First-principles data

Sc<sub>5</sub>PS<sub>5</sub> in C2/m | r2SCAN | 11 component of the elastic stiffness tensor in Voigt notation 170 GPa | 12 component of the elastic stiffness tensor in Voigt notation 34.0 GPa | 13 component of the elastic stiffness tensor in Voigt notation 48.7 GPa | 22 component of the elastic stiffness tensor in Voigt notation 220 GPa | 23 component of the elastic stiffness tensor in Voigt notation 34.0 GPa | 33 component of the elastic stiffness tensor in Voigt notation 179 GPa